{"compound": "α-Ga2O3 (R-3c) containing 1.3×10²¹ cm⁻³ substitutional Cl on O sites (2.08% site fraction)", "system": "neutral dopants arranged periodically, fixed undoped r2SCAN cell, without spin-orbit interaction", "method": "LAK on r²SCAN geometries", "remark": "the same calculation in HSE06 missed its lab check", "electron effective mass from the plasma frequency (undoped host, rigid bands, same n) [mₑ]": 0.438, "unscreened plasma frequency ħω_p (rigid-band model of the undoped host, same electron density) [eV]": 2.02}
{"compound": "polar orthorhombic (Pca21) ZrO2 with La on 6.25% of the cation sites and compensating vacancies on 1.56% of the O sites", "system": "biaxially strained (+1%) (001) film, single Zr30La2O63 SQS, coherent polarization reversal through the tetragonal structure", "method": "DFT-PBEsol", "remark": "not checked against measurements; the tetragonal structure is distorted", "polarisation switching barrier [meV per formula unit]": 39.6, "energy of the switched state referenced to the as-built state, dopants staying on the same sites [meV per formula unit]": 32.7, "switched charge density along c divided by two (Ps) [μC cm⁻²]": 43.1}
{"compound": "diffusion of the Si self-interstitial along the coincidence interface of tetragonal MoSi2(110) with N-terminated TiN(111)", "system": "4:9 coincidence cell, rotation angle 0.1°, TiN strained by 0.9% and 0.6%", "method": "RPBE", "remark": "the same calculation in r2SCAN missed its lab check; an idealized interface", "migration barrier in the easiest direction minus the bulk's, plus the segregation energy [eV]": -4.62}
{"compound": "amorphous Si2N2O", "system": "reaction Si-N + CH3OH → Si-OCH3 + H-N of one molecule with one Si-N bond, at one 1.69 Å bond picked as typical, with the attacked Si bonded to 1 O and 3 N, and the leaving N to 3 Si at angles of 90° and 156° to the bond, before the molecule comes", "method": "r²SCAN+rVV10", "remark": "a learned potential made the glass", "Bader atomic charge Q of the attacked silicon centre [e]": 3.15, "QTAIM charge of the leaving N atom [e]": -2.32}
{"compound": "ruthenium monosilicide", "space_group": "Pm-3m", "system": "vacancy-mediated migration of yttrium, on the Si sublattice, in a pair with one Si vacancy", "method": "DFT-r2SCAN", "QTAIM charge of Y in the ground-state configuration [e]": 1.46, "Y magnetic moment in the lowest-energy configuration [μ_B]": 0, "defect-induced volume change upon relaxation, lowest-energy state [Å³]": 5.2, "minimum Y-Ru distance in the ground state [Å]": 2.64, "minimum Y-Si distance in the ground state [Å]": 2.94}
{"compound": "zincblende indium phosphide", "space_group": "F-43m", "system": "rhodium atom occupying an indium lattice site (Rh(In)), ground-state configuration in each charge state", "method": "DFT-r2SCAN", "minimum eigenvalue of the elastic dipole tensor P(q = +1), electron chemical potential at the VBM (positive for a defect that expands the host) [eV]": -8.8, "middle eigenvalue of the elastic dipole tensor, charge state +1, EF at the valence band maximum (positive for lattice expansion) [eV]": -8.2, "largest eigenvalue of the defect force-dipole tensor at charge +1, with the Fermi level at the valence band edge (positive when the defect expands the lattice) [eV]": -3.0}
{"compound": "Y- and Mo-codoped o-Hf0.5Zr0.5O2 (Pca2₁), Y at 12.5% and Mo at 6.25% of the cation sublattice", "system": "zero external stress, single Hf13Zr13Y4Mo2O64 SQS cell, lowest-lying free (unconstrained) switching path found, 32-f.u. cell", "method": "r²SCAN+rVV10", "remark": "not checked against measurements; the saddle is unconfirmed", "polarisation switching barrier [meV per formula unit]": 18.8}
{"compound": "CuAu-I ordered InGaAs2", "space_group": "P-4m2", "system": "sulfur-zinc pair (S(As)–Zn(Ga)), In/Ga ordered on alternating (001) planes (real alloy mostly random), charge state 0, Cs symmetry", "method": "DFT-r2SCAN", "S–Ga bond length at the defect (64-site supercell, single k-point) [Å]": 2.464, "net spin magnetic moment [μ_B]": 0}
{"compound": "N on O's site near the interface of amorphous SiO2 on amorphous InGaZnO4", "system": "1.3 Å into the amorphous SiO2 from interface 1, at a site bonded to 2 Si + 1 Zn", "method": "TASK", "remark": "one site in one model; the same calculation in HSE06 missed its lab check", "E(0/-1) − EV, with EV of amorphous InGaZnO4 [eV]": 1.03}
{"compound": "hydroxylated m-HfO2(-111) slab with 2.3 singly coordinated and 2.3 bridge-bonded OH groups per nm² of surface", "system": "surface Hf atom (bonded to 7 O; 1.6 Å below the adsorbate-free surface's top heavy atom) beside intact adsorbed GeCl4, areal coverage of 0.76 per square nanometer", "method": "PBEsol ΔSCF on r²SCAN+rVV10 geometries", "remark": "its lab check passed, but had no case like this; at best metastable, as a reacted form is lower; less sure for a transition metal in a compound", "Hf 4f7/2 binding energy shift relative to the substrate peak [eV]": 0.23}
{"compound": "Al2SbAs", "space_group": "P-4m2", "system": "argon at an interstitial site (Ar(i)), chemically ordered alloy", "method": "DFT-HSE06", "remark": "the carriers may be the host's own; a charge may not be stable; a lower state may be missing; spin-orbit coupling matters here, and is left out; this method missed its lab check", "(0/+2) CTL above the VBM [eV]": 0.03, "(0/+2) CTL below the CBM [eV]": 1.31}
{"compound": "gaseous Ni(NH2)2", "system": "name: diamidonickel", "method": "binary-encounter-Bethe (BEB) theory on G0W0 levels//ωB97X-D3(BJ)", "remark": "not checked against measurements", "total cross section for ionization by electron impact at 10 eV [Å²]": 0.221, "total cross section for ionization by electron impact at 12 eV [Å²]": 0.796, "total cross section for ionization by electron impact at 15 eV [Å²]": 1.90, "total cross section for ionization by electron impact at 20 eV [Å²]": 3.84, "total cross section for ionization by electron impact at 30 eV [Å²]": 6.51, "total cross section for ionization by electron impact at 50 eV [Å²]": 8.93}
{"compound": "Hf(NMe2)4 adsorbed on hydroxylated monoclinic ZrO2(-111), with 2.3 terminal OH, 2.3 bridging OH and 2.3 H2O per nm²", "system": "molecularly adsorbed at 0.75 per nm²", "method": "HSE06-D3//r²SCAN+rVV10", "remark": "not checked against measurements; partly dissociated, with a bond stretched by over 18%; at best metastable, as a reacted form is lower in r2SCAN+rVV10; a bond of the surface opens", "Ead (negative values indicate attraction to the surface) [eV]": -1.81}
{"compound": "perovskite-type BaTiO3 in which scandium replaces 1 of the titanium atoms and fluorine replaces 1 of the oxygen atoms in 8 formula units", "system": "zero-stress geometry with Cm symmetry, lowest-energy atomic arrangement found, axes chosen so that apc ≤ bpc ≤ cpc", "method": "r²SCAN+rVV10", "remark": "this method missed its lab check; the cell is polar, so this may be a frozen ferroelectric's response", "soft-mode frequency ωs in the a direction [cm-1]": 211, "ω_soft (E ∥ b) [cm-1]": 211, "soft-mode frequency along the c axis [cm-1]": 163, "ratio of the soft-mode dielectric strength to the ionic permittivity along a": 0.31, "Δε_soft/ε_ion along b": 0.31, "soft-mode fraction of the ionic dielectric tensor component ε_ion,cc": 0.34}
{"compound": "4H-silicon carbide", "system": "aluminum-vacancy pair (Al(Si)–V(C)), ground-state configuration in each charge state", "method": "DFT-HSE06", "remark": "the spin is unsure; not checked against measurements", "minimum eigenvalue of the elastic dipole tensor P(q = -1), electron chemical potential at the VBM (positive for a defect that expands the host) [eV]": -11.3, "middle eigenvalue of the elastic dipole tensor, charge state -1, EF at the valence band maximum (positive for lattice expansion) [eV]": -3.8, "largest eigenvalue of the defect force-dipole tensor at charge -1, with the Fermi level at the valence band edge (positive when the defect expands the lattice) [eV]": 18.5}
{"compound": "diamond (carbon)", "system": "beryllium-silicon pair (Be(C)–Si(C)), charge -1, spin 1/2, about C3v symmetry, nucleus: C with 4 C at 1.53 to 1.55 Å, 4.95 Å from the atom with the most spin, mean of 3 alike", "method": "r²SCAN on HSE06 geometries", "∫(ρ↑ − ρ↓) dV over the atom's Voronoi cell [electrons]": 0.017}
{"compound": "zinc-blende GaAs", "space_group": "F-43m", "system": "N on As's site next to a vacancy of As, net spin 1 μB at charge 0 and 0 μB at charge -1, in a metastable form at charge 0", "method": "HISS", "remark": "one charge is never the lowest (negative U); this method missed its lab check", "(−1/0) CTL above the VBM [eV]": 1.02, "(−1/0) CTL below the CBM [eV]": 0.71}
{"compound": "ZrN", "space_group": "Fm-3m", "system": "He trapped at a vacancy of Zr", "method": "PBEsol on rescaled r²SCAN geometries", "remark": "not checked against measurements", "base-10 logarithm of the number of vacancies per host atom needed to bind half of the helium atoms at 100 °C": -46.0, "base-10 logarithm of the number of vacancies per host atom needed to bind half of the helium atoms at 400 °C": -25.7, "base-10 logarithm of the number of vacancies per host atom needed to bind half of the helium atoms at 800 °C": -16.3}
{"compound": "a shorted capacitor of tetragonal (P4mm) PbTiO3 (001) between Rh(001) electrodes", "system": "16 cation planes thick, ending in TiO2 below and PbO above, fcc Rh strained to fit the film, abrupt single-domain model", "method": "LDA on r²SCAN+rVV10 geometries", "remark": "not checked against measurements; carriers spilled into the film in r2SCAN+rVV10, so barriers and fields reflect a pinned band edge, not the interface; such voltages were far off in lab checks, mostly with the wrong sign", "(φn^top − φn^bottom)/e at zero displacement field [V]": 0.66}
{"compound": "Ni in place of one Si atom 0.7 Å below the Si/Ti-terminated TiSi(210) surface", "system": "axes b < c < a", "method": "rev-vdW-DF2", "vertical offset of Ni above the highest atoms of the clean substrate [Å]": -0.89, "distance of Ni from the ideal lattice position [Å]": 0.23, "minimum Ni–Si interatomic distance [Å]": 2.34, "minimum Ni–Ti interatomic distance [Å]": 2.44, "net charge on nickel (Bader partitioning) [e]": -1.18, "maximal displacement magnitude among host atoms [Å]": 0.12}
{"compound": "amorphous In-Ga-Zn oxide (In:Ga:Zn = 5:1:3)", "system": "O atom (bonded to 4 In; to 3 In without the defect; 2.97 Å from the defect) at an O vacancy holding one H (charge -1; as H on metal; the missing O was bonded to 2 In and 2 Zn; nearest metals In at 1.7 Å, In at 2.0 Å, Zn at 2.3 Å, Zn at 2.9 Å and Ga at 3.6 Å)", "method": "DFT-r2SCAN", "remark": "not checked against measurements; a learned potential made the glass; it may ionize in a larger cell; metals trap two of the electrons, and in HSE06 such forms are almost never as stable as charge +1; without the cell's charged background, about 0.2 eV higher per unit of positive charge; with the core hole its sign may differ", "O 1s binding energy shift in the initial-state approximation, relative to the O mean in the pristine film [eV]": 0.00, "defect-induced initial-state shift in the O 1s binding energy of the same atom [eV]": 0.35}
{"compound": "one palladium atom incorporated on the tantalum sublattice of TaSi2 at 0.8 Å below the silicon-terminated (10-12) face", "method": "r²SCAN+rVV10 on rescaled rev-vdW-DF2 geometries", "remark": "the same calculation in rev-vdW-DF2 missed its lab check on pure metals", "E_sub (Pd replacing Ta, solid Pd and Ta as references) [eV]": 0.70, "energy change on moving the impurity to this site from an equivalent site 4.2 Å below the surface [eV]": -1.39}
{"compound": "one chlorine atom introduced into the amorphous Ru80P20 structure", "system": "without quantum tunnelling, averaged across cells", "method": "PBEsol + harmonic transition-state theory on rescaled r²SCAN geometries and vibrations", "remark": "not checked against measurements; a most stable site has a host atom moved to another place, and a lower one may have been missed; mostly host atoms move at a saddle, so the prefactor is poor; a site's energy may be too low, if the glass itself settled; for H in metallic glasses such barriers are mostly above the measured ones; a learned potential made the glass; may be off by several orders of magnitude", "log₁₀[D(25 °C)/(m²/s)]": -48.5, "log₁₀[D(100 °C)/(m²/s)]": -40.2, "log₁₀[D(400 °C)/(m²/s)]": -25.5}
{"compound": "corundum (alumina)", "system": "iridium atom occupying an aluminum lattice site (Ir(Al)), charge -3, spin 1/2, about C1 symmetry, nucleus: O with 4 Al at 1.79 to 2.08 Å, 2.84 Å from the atom with the most spin", "method": "r²SCAN on HSE06 geometries", "remark": "this charge is never the stable one; in a test radical the isotropic part was over 25% off the all-electron value", "¹⁷O isotropic hyperfine coupling constant [MHz]": -6.77, "¹⁷O anisotropic HFCC A_aniso (A∥ = A_iso + 2A_aniso) [MHz]": -2.09}